First-principles data

interstitial O at the coincidence interface of C54 TiSi2(001) with two sheets of graphene, one solute atom per 0.59 nm², matched at 1:4 surface cells, rotated by 0.1°, graphene strained by -2.8% and -3.4%, with a the shortest axis and c the longest | rev-vdW-DF2 (remark: the same calculation in r2SCAN missed its lab check; an idealized interface, with no sites tried inside the graphene) | Rice-Wang cohesion enhancement per segregant atom on the graphene fracture face (negative values indicate embrittlement): 4.72 eV
Al7ScN8 (space group Cm, No. 8), phosphorus atom occupying a nitrogen lattice site, chemically ordered alloy, host site 2a with 4-fold Al coordination, d_avg = 1.94 Å, in the growth limit that most favors the defect, μ_P = -2.08 eV and μ_N = -3.05 eV vs. the elements | r2SCAN with HSE06 band edges (remark: the host itself is unstable; the chemical potentials are unsure; not checked against measurements) | formation energy E_f of the defect with charge +2 for a Fermi level at the top of the valence band: 0.30 eV | formation energy E_f of the defect with charge 0 for a Fermi level at the top of the valence band: 2.18 eV | formation energy E_f of the defect with charge -2 for a Fermi level at the top of the valence band: 13.73 eV | formation energy for EF in the middle of the band gap: 2.18 eV
bare NiAl(110), N atom (bonded to 2 C and Ti; one of 2 alike) of intact adsorbed Ti(NMe2)4, coverage 1.08 per nm² | PBEsol ΔSCF on r2SCAN+rVV10 geometries (remark: not checked against measurements; the hole is probably overscreened in this small cell) | N 1s core-level shift (CLS) from N bonded to 2 C and one Ti in an isolated TDMAT molecule, referred to the vacuum level by adding the adsorbate-free slab's work function: 0.20 eV
adsorbed I atom on Ni(111) | r2SCAN+rVV10//rev-vdW-DF2 (remark: the same calculation in rev-vdW-DF2 missed its lab check) | adsorption energy ΔE_ads (exothermic negative): -3.41 eV | formation energy relative to HI(g) and H2(g): -2.32 eV
H-atom loss on electron ionization of gaseous NH3 (products: NH2⁺ + H + 2 e⁻) | B2GP-PLYP-D3(BJ)//ωB97X-D3(BJ) (remark: this method's mean absolute error is over its lab check's limit) | thermodynamic energy threshold E_thr at 0 K: 15.53 eV
two-atom system of uncharged C and Ba in free space, lowest-energy spin-unrestricted solution found | scalar-relativistic ωB97M-V (remark: unlike r2SCAN's) | N↑ − N↓ at 0.25 Å separation: 0.00
bare MgO(100), O atom (bonded to H and C, and to Mg of the surface; donating an H bond to O) of intact adsorbed acetylacetone (enol), coverage 0.71 per nm² | r2SCAN ΔSCF on r2SCAN+rVV10 geometries (remark: at best metastable, as a reacted form is lower; less sure, as electrons probably drifted into a level that the hole pulls down) | EB(O 1s) (adsorbate-free surface E_vac = 0, calibrated to one experimental line): 538.61 eV | oxygen 1s core-electron binding energy shift (ΔCEBE) from the same level in the substrate: 4.74 eV | final-state (screening) contribution to the O 1s binding energy shift from the substrate line: 0.57 eV
WSi2 (space group I4/mmm, No. 139), solute Sn atoms, element-rich limits at μi = μi(pure element) or where a vacancy formation energy reaches zero, other compounds neglected | optB86b-vdW on r2SCAN geometries (remark: not checked against measurements; may not be converged with the cell's size; a lower, disordered structure isn't counted; this route is in doubt) | W-rich equilibrium activation enthalpy of interstitial diffusion, with its most stable site as the zero of energy: 8.76 eV | Si-rich equilibrium activation enthalpy of interstitial diffusion, with its most stable site as the zero of energy: 8.30 eV
the reaction Mo(cyclo[CCHCHCHCH])(Cp)* → Mo(Cp)* + cyclo[CCHCHCHCH]* on Si-terminated tetragonal MoSi2(112) | rev-vdW-DF2 (remark: this method missed its lab check) | activation energy (Ea) relative to the adsorbed reactant state: 0.54 eV
gaseous Ni(CO)2(PF3), name: dicarbonyl(trifluorophosphine)nickel | ωB97X-D3(BJ) | Hirshfeld charge q(Ni): -0.07 e | Hirshfeld group charge per coordinated carbonyl: 0.01 e | Hirshfeld charge on the PF3 ligand: 0.06 e
Cu(111) (clean surface), reaction HfCl4 → HfCl3* + Cl* at a full inhibitor layer of pyrrole (bound by pyrrole → C4H4N* + ½ H2; 4.0 per nm²), simulation cell cross-section 1.48 nm² | rev-vdW-DF2//r2SCAN+rVV10 (remark: not checked against measurements; the inhibitors move aside, over an unknown barrier) | reaction energy to the adsorbed products, relative to the separated reactants: -0.78 eV
wurtzite ZnO (space group P63mc), interstitial O, charge 0 | DFT (r2SCAN) | Bader charge of one O atom 0.0 Å from the defect center: -0.72 e | Bader charge of one O atom 1.5 Å from the defect center: -0.70 e | mean Bader charge per atom for 2 Zn atoms lying 1.9 Å from the defect center: 1.28 e | Bader charge of one Zn atom 2.6 Å from the defect center: 1.30 e | Bader charge of one Zn atom 2.7 Å from the defect center: 1.28 e | mean Bader charge per atom for 2 O atoms lying 2.8 Å from the defect center: -1.27 e
α-cristobalite SiO2(101) with 2.4 OSiMe3 and 2.4 OH per nm², reaction O-H* + HfCl4 → O-HfCl3* + HCl (first ligand exchange), periodic surface cell, 1.63 nm² | ωB97M-V//r2SCAN+rVV10 (remark: r2SCAN+rVV10 missed its lab check on barriers) | activation energy with respect to the adsorbed reactant: 0.78 eV | energy of the transition state above the separated reactants: -0.35 eV | reverse activation energy from the adsorbed products: 0.36 eV | effective energy barrier including the desorption step (largest climb from any state to any later state): 0.85 eV
GaSb (space group F-43m), perfect screw dislocation, Burgers vector 1/2⟨110⟩, line along ⟨110⟩, lowest core structure found, dipole array with cores 21 Å apart | HSE06 on r2SCAN geometries (remark: not checked against measurements; a split core, whose energy depends on the cell; the lowest core is split in two, so its energy depends on the cell) | E/L (core + elastic): 0.600 eV/Å
β-ZrF4 (100) surface, reaction Zr* + 4 F* + 2 SiH4(g) → Zr vacancy + ZrH2F2(g) + 2 SiH3F(g) at a top Zr atom (originally bonded to 6 F), 1.54 nm^2 surface supercell | RPBE//r2SCAN+rVV10 (remark: r2SCAN+rVV10 missed its lab check on which materials etch) | net reaction energy per atom removed: 3.05 eV
gas-phase dissociative electron attachment e⁻ + BuPO3H2 → CH3CHCH2CH2P(O)(OH)2⁻ (rearranged) + H, parent molecule: butylphosphonic acid | ωB97M-V//ωB97X-D3(BJ) (remark: not checked against measurements) | thermodynamic energy threshold E_thr at 0 K: 0.84 eV
Si-O bond breaking by H2SO4(aq) in SiO2 modeled as a SiF3-OSiH3 cluster, 3 additional explicit water molecules, 1 M preassociated etchant, associative pathway | PBE0-D3(BJ)/SMD//B3LYP-D4 (remark: this method missed its lab check; in ωB97M-V/SMD it lies below a neighboring minimum, so is no barrier from that side) | free energy of the Si–O bond-forming transition state TS1 relative to the isolated reactants at 25 °C: 45.4 kJ mol⁻¹ | ΔG of TS2 vs. separated reactants (H transfer, 25 °C): 60.3 kJ mol⁻¹
amorphous In-Ga-Zn-O (In:Ga:Zn = 2:2:1), O atom (bonded to 2 In and 1 Ga at 1.86 to 2.27 Å), pristine structure from quench run 6 | HSE06 on r2SCAN geometries (remark: such values missed their lab check; a learned potential made the glass) | ¹⁷O quadrupolar coupling constant C_Q: 5.29 MHz
oxygen vacancy (V_O) in amorphous indium gallium zinc oxide with In:Ga:Zn = 3:1:2, 168-atom model no. 7, EF = E_CBM, chemical potential from ½O2 | HSE06 (relaxed in HSE06) (remark: a learned potential made the glass; not checked against measurements) | site-minimum formation energy, charge +2: 1.45 eV | site-minimum formation energy, charge 0: 2.71 eV
homogeneous gas-phase protolytic reaction between AlH(CH3)2 and HCl producing AlH(CH3)Cl and CH4 | transition-state theory with Eckart tunneling on PW6B95-D3(BJ)//ωB97X-D3(BJ) (remark: the same calculation in ωB97M-V missed its lab check on rates) | base-10 logarithm of the limiting high-pressure rate constant k∞ in cm³ molecule⁻¹ s⁻¹ at 100 °C: -12.9 | base-10 logarithm of the limiting high-pressure rate constant k∞ in cm³ molecule⁻¹ s⁻¹ at 200 °C: -12.9 | base-10 logarithm of the limiting high-pressure rate constant k∞ in cm³ molecule⁻¹ s⁻¹ at 300 °C: -12.8 | base-10 logarithm of the limiting high-pressure rate constant k∞ in cm³ molecule⁻¹ s⁻¹ at 400 °C: -12.8
•Si≡Si_2O centre near the interface of Si(001)/SiO2/La:HfO2, 0.5 Å inside the Si from interface 1, where its top (001) surface meets SiO2 | DFT (r2SCAN) (remark: one site in one model; shallow levels aren't counted) | equilibrium charge state for any Fermi level position in the Si gap: 0.00 e
non-crystalline Ga-Zn oxide of metal composition Ga:Zn = 1:1, Ga atom (bonded to 4 O; 2.90 Å from the defect) at interstitial H (charge +1; as a hydroxyl; nearest metals Ga at 2.4 Å, Ga at 2.4 Å, Ga at 2.9 Å, Ga at 3.1 Å and Ga at 3.7 Å) | HSE06 on r2SCAN geometries (remark: such values missed their lab check; a learned potential made the glass) | ⁷¹Ga quadrupolar coupling constant C_Q: -18.0 MHz
an isolated pair of neutral Sr and Hf atoms, lowest electronic state found, the interaction energy over the bare nuclei's repulsion | scalar-relativistic r2SCAN (remark: not checked against measurements; lacks spin-orbit coupling, which matters here) | φ(r = 1.1 Å): 0.00401 | φ(r = 1.2 Å): 0.00289 | φ(r = 1.3 Å): 0.00208 | φ(r = 1.4 Å): 0.00149 | φ(r = 1.5 Å): 0.00108 | φ(r = 1.6 Å): 0.000772
two-atom system of uncharged As and Rb in free space, lowest-energy electronic solution found, vs. two non-interacting atoms | scalar-relativistic Hartree-Fock (remark: not checked against measurements) | two-body interaction energy at 0.7 Å separation: 616.9 eV | two-body interaction energy at 0.8 Å separation: 372.0 eV | two-body interaction energy at 0.9 Å separation: 238.6 eV | two-body interaction energy at 1 Å separation: 159.3 eV | two-body interaction energy at 1.1 Å separation: 108.4 eV | two-body interaction energy at 1.2 Å separation: 74.28 eV